Computed values

When methoxo(methyl)bis(methylcyclopentadienyl)hafnium adsorbed on amorphous SiO₂ with 4.1 × 10¹⁴ F atoms/cm² (surface cell area 1.45 nm², p = 10 Pa) is calculated with transition-state theory on rev-vdW-DF2//r2SCAN+rVV10 (remark: not checked against measurements; one patch of a glass that a learned potential made; the adsorbed molecule has a nearly broken bond; the slab has a lower form), the log10 of the equilibrium fractional coverage by the intact molecule, ignoring reactions (250 °C) is -12.1. When H2 adsorbed on amorphous MoO3 with 4.1 OH per nm² (a model of molybdenum's native oxide), carrying the product of O-H* + Ru(EtCp)(NC4H4) → O-Ru(EtCp)* + pyrrole (simulation cell cross-section 1.46 nm²) is calculated with r2SCAN+rVV10 (remark: one patch of a glass that a learned potential made; the precursor's own reaction is doubtful), the change in the cell's dipole moment on adsorption (positive if its positive end points outward) is 0.00 e Å, the zero-point correction to the adsorption energy is 0.05 eV and the harmonic entropy of adsorption (250 °C, 1 bar) is -69 J/(mol K).